DFT results

## MoGeSi (Pnma)
r²SCAN results
bulk modulus: 197 GPa